First-principles data

| crystal | space group | system | method | lattice constant a [Å] | lattice constant b [Å] | lattice constant c [Å] | mean distance from the doped site to its 4 nearest neighbours [Å] | change in volume per atom [%] |
|---|---|---|---|---|---|---|---|---|
| Al1 Ga2 In3 N6 | P2 | O-for-N substitution (next to 2 Ga and 2 In), on 1 of 12 sublattice sites | r2SCAN meta-GGA | 4.776 | 4.766 | 7.416 | 2.123 | 1.044 |